crystal  case  functional  remark  result
HCl-induced Ge–O bond scission in GeF3-OSi(OH)3 (a cluster representing germanium silicate) in water  3 extra explicit H2O, [preassociated etchant] = 1 M, associative mechanism  PBE0-D3(BJ)/SMD//B3LYP-D4  this method missed its lab check  free energy of TS5 (Ge-O bond breaking) at 25 °C with respect to the separated reactants -5.4 kJ/mol; ΔG(separated reactants → product complex) at 25 °C -32.6 kJ/mol
Si-Ge bond breaking by OH⁻(aq) in SiGe modeled as a SiF3-Ge(GeH3)3 cluster  microsolvated by 3 extra waters, 1 mol/L etchant, associative route  ωB97M-V/SMD//B3LYP-D4  this method missed its lab check; in ωB97M-V/SMD it lies below a neighboring minimum, so is no barrier from that side  relative Gibbs energy of TS5 (H transfer, 25 °C, separated reactants = 0) -51.1 kJ/mol
Si–N scission of a water-solvated silicon nitride cluster (Si(NH2)3-N(SiH3)2) by H3PO4 in combination with the H3O⁺ cation  3 extra explicit H2O, [preassociated etchant] = 1 M, associative mechanism  ωB97M-V/C-PCM//B3LYP-D4  this method missed its lab check  ΔG‡ of TS5 measured from the separated reactants (3 H transfers, 25 °C) -54.3 kJ/mol; Gibbs free energy of the fifth intermediate (adduct) relative to the separated reactants at 25 °C -96.2 kJ/mol; free-energy change at 25 °C on going from the separated reactants to the sixth transition state (cleavage of the Si-N bond) -77.0 kJ/mol; ΔG(separated reactants → product complex) at 25 °C -96.1 kJ/mol
Ti–O bond cleavage in the titanium silicate cluster model TiF3–OSi(OH)3 by aqueous H2O2 with the reagent's O–O bond left intact  with 3 extra explicit water molecules and 1 M etchant, route where the new group first attaches to the metal  ωB97M-V/SMD//B3LYP-D4  this method missed its lab check; includes the metal's uptake of water; the metal may hold too few waters; forms with a further bridge, which can be much lower, were left out  free energy of TS5 (Ti-O bond breaking) at 25 °C with respect to the separated reactants -10.8 kJ/mol; ΔG(separated reactants → product complex) at 25 °C -33.6 kJ/mol